RuCp2 adsorbed on Ru(0001) was studied in detailed balance with unit sticking on r²SCAN+rVV10//rev-vdW-DF2 (remark: the same calculation in rev-vdW-DF2 missed its lab check on binding energies), where its log10 of the desorption rate constant in s⁻¹ (200 °C) equals 0.6, its log10 of the desorption rate constant in s⁻¹ (300 °C) equals 3.3 and its log10 of the desorption rate constant in s⁻¹ (400 °C) equals 5.1.

Within detailed balance with unit sticking on optB88-vdW//rev-vdW-DF2, MoF5 on Mo(110) (remark: the same calculation in rev-vdW-DF2 missed its lab check on binding energies; some starts fell apart, so it may be short-lived) is found to have a log10 of the desorption rate constant in s⁻¹ (200 °C) of -24.1, a log10 of the desorption rate constant in s⁻¹ (300 °C) of -16.7 and a log10 of the desorption rate constant in s⁻¹ (400 °C) of -11.6.